formula, symmetry, lab value, functional, bulk modulus K [GPa]
lithium gallium silicide (LiGaSi), P6_3/mmc, -, PET-MAD-S 1.6 (machine-learned potential), 45
Ca-Mn-Sn compound CaMn2Sn2, I4/mmm, -, PET-OMat-S (machine-learned potential), 38
scandium zinc germanide (Sc3Zn2Ge), P-3m1, -, DFT (PBEsol), 87
potassium nitride (KN3), R-3m, KN3 (I4/mcm): bulk modulus 18.6 GPa, DFT (PBEsol), 19
CoNi5Al2, I4/mmm, -, MEAM (force field), 186
yttrium molybdenum nitride (YMoN3), P2_1/m, -, DFT (PBEsol), 133
PbIn2CaI3Br3, P1, -, HSE06 hybrid DFT, 13
Ta-W compound TaW5, Cmmm, -, MACE-MPA-0 (machine-learned potential), 355